DFT results

When a (001)-oriented film of SrIr4Ga2Ge4 (approximately 9 Å thick, indexed in the ordered unit cell, with Sn on the outermost Ge sites) is calculated with DFT (PBEsol) (remark: doubtful), the density of states within about 0.2 eV of the Fermi level is 0.364 states/eV per atom.
We ran r2SCAN+rVV10 on N substituting for O in Li8PtO6 [R-3] (16.7% N) (remark: doubtful) and found that its computed widest gap near the Fermi level is 1.787 eV.
We ran r2SCAN+SOC on a (100) slab of V5GaAl2 [I4/mmm] (film thickness 9.1 Å) and found that its density of states within about 0.2 eV of the Fermi level is 0.812 states/eV per atom.
We ran DFT (PBEsol) on a neutral Al vacancy (site 8 of 9) in Pt4NiCuAl9 [Cm] (45-atom cell) and found that its density of states within about 0.4 eV of the Fermi level is 0.448 states/eV per atom.